Simulation summary

NiK2P2 (Cmcm)
functional: r2SCAN meta-GGA
optical permittivity ε_opt: 7.27
frequency of the lowest-lying optical mode: 83 cm⁻¹
maximum zone-center phonon frequency with LO-TO splitting: 503 cm⁻¹
maximum principal refractive index n_max: 3.26
mean Born dynamical charge on Ni: -0.45 e

SrLiN (Pnma)
functional: r2SCAN meta-GGA
optical permittivity ε_opt: 5.73
lowest zone-center optical phonon frequency: 68 cm⁻¹
maximum zone-center phonon frequency with LO-TO splitting: 590 cm⁻¹
mean wavenumber of the polar vibrational modes: 261 cm⁻¹